ordered In<sub>0.25</sub>Al<sub>0.75</sub>P (P-43m), interstitial Cl atom, ordered alloy, elemental reference states for all atomic chemical potentials
functional: rev-vdW-DF2 with HSE06 band edges
remark: a lower state may be missing; not checked against measurements
formation energy for E<sub>F</sub> in the middle of the band gap: 1.58 eV
thermodynamically stable charge state at E<sub>F</sub> = E<sub>VBM</sub> + E<sub>g</sub>/2: 1 e

cubic BAs (F-43m), Sc on B's site, with the pure elements as reservoirs
functional: rev-vdW-DF2 with HSE06 band edges
remark: not converged with the cell's size; not checked against measurements
formation energy for E<sub>F</sub> in the middle of the band gap: 2.49 eV
thermodynamically stable charge state at E<sub>F</sub> = E<sub>VBM</sub> + E<sub>g</sub>/2: 0.00 e

antimonselite (diantimony triselenide), interstitial Pt atom, Δμ<sub>i</sub> = 0 for all elements, relative to the elemental phases
functional: r2SCAN+rVV10 with HSE06 band edges
remark: a lower state may be missing; not checked against measurements
formation energy for E<sub>F</sub> in the middle of the band gap: 0.67 eV
thermodynamically stable charge state at E<sub>F</sub> = E<sub>VBM</sub> + E<sub>g</sub>/2: 0.00 e

2H-molybdenum(IV) selenide (P6<sub>3</sub>/mmc), Ni-for-Mo substitution, Δμ<sub>i</sub> = 0 for all elements, relative to the elemental phases
functional: r2SCAN+rVV10 with HSE06 band edges
remark: not checked against measurements
formation energy for E<sub>F</sub> in the middle of the band gap: 3.79 eV
thermodynamically stable charge state at E<sub>F</sub> = E<sub>VBM</sub> + E<sub>g</sub>/2: -1 e

CuAu-ordered Ga<sub>0.5</sub>Al<sub>0.5</sub>As, Sr-for-Ga substitution, ordered alloy, elemental reference states for all atomic chemical potentials
functional: HSE06
remark: a lower state may be missing; not checked against measurements
formation energy for E<sub>F</sub> in the middle of the band gap: 0.96 eV
thermodynamically stable charge state at E<sub>F</sub> = E<sub>VBM</sub> + E<sub>g</sub>/2: -1 e
defect formation energy at the valence band maximum (q = +1): 1.25 eV
defect formation energy at the valence band maximum (q = 0): 1.39 eV
defect formation energy at the valence band maximum (q = -1): 1.89 eV

ordered AlSb<sub>0.5</sub>As<sub>0.5</sub> (P-4m2), W-for-Al substitution, ordered alloy, elemental reference states for all atomic chemical potentials
functional: r2SCAN+rVV10 with HSE06 band edges
remark: not checked against measurements
formation energy for E<sub>F</sub> in the middle of the band gap: 3.81 eV
thermodynamically stable charge state at E<sub>F</sub> = E<sub>VBM</sub> + E<sub>g</sub>/2: 1 e

ordered Ga<sub>0.25</sub>Al<sub>0.75</sub>P (P-43m), Cd-for-Al substitution, ordered alloy, elemental reference states for all atomic chemical potentials
functional: rev-vdW-DF2 with HSE06 band edges
remark: not checked against measurements
formation energy for E<sub>F</sub> in the middle of the band gap: 1.76 eV
thermodynamically stable charge state at E<sub>F</sub> = E<sub>VBM</sub> + E<sub>g</sub>/2: -1 e

Ga7AlAs8 (F-43m), Zr on Al's site, an ordered alloy, with the pure elements as reservoirs
functional: r2SCAN with HSE06 band edges
remark: not checked against measurements
formation energy for E<sub>F</sub> in the middle of the band gap: 0.84 eV
thermodynamically stable charge state at E<sub>F</sub> = E<sub>VBM</sub> + E<sub>g</sub>/2: 1 e